## gas-phase reaction Hf(OMe)4(NCMe) → Hf(OMe)4 + MeCN, NCMe: acetonitrile
r2SCAN-D4//PBE0-D3(BJ) results
remark: not checked against measurements
bond dissociation enthalpy at 298 K: 29.8 kJ/mol

## gas-phase reaction TeClBr → TeCl + Br
ωB97M(2)//PBE0-D3(BJ) results
remark: spin-orbit coupling is treated only roughly
bond dissociation enthalpy at 298 K: 202.7 kJ/mol

## gas-phase reaction Rh(thd)(C2H4)2 → Rh(thd)(C2H4) + C2H4, thd: 2,2,6,6-tetramethyl-3,5-heptanedionato
r2SCAN-D4//PBE0-D3(BJ) results
remark: not checked against measurements
bond dissociation enthalpy at 298 K: 190.7 kJ/mol

## gas-phase reaction Ti(C5Me5)(OtBu)3 → Ti(C5Me5)(OtBu)2 + OtBu
PBE0-D3(BJ) results
remark: not checked against measurements
bond dissociation enthalpy at 298 K: 343.6 kJ/mol
ΔS of reaction at T = 298 K and p = 1 bar: 216 J/(mol K)

## the gas-phase reaction BCl2Br → BClBr + Cl
PBE0-D3(BJ) results
remark: not checked against measurements
bond dissociation enthalpy at 298 K: 486.0 kJ/mol
ΔS of reaction at T = 298 K and p = 1 bar: 142 J/(mol K)

## gas-phase reaction BCpCl2 → BCpCl + Cl
CCSD(T)//PBE0-D3(BJ) results
remark: not checked against measurements
bond dissociation enthalpy at 298 K: 492.1 kJ/mol

## gas-phase reaction Pd(PMe3)3 → Pd(PMe3)2 + PMe3
r2SCAN-D4//PBE0-D3(BJ) results
remark: not checked against measurements
bond dissociation enthalpy at 298 K: 89.5 kJ/mol

## gas-phase reaction AlBr3(PMe3) → AlBr3 + PMe3
PBE0-D3(BJ) results
remark: this method missed its lab check
bond dissociation enthalpy at 298 K: 165.4 kJ/mol
ΔS of reaction at T = 298 K and p = 1 bar: 163 J/(mol K)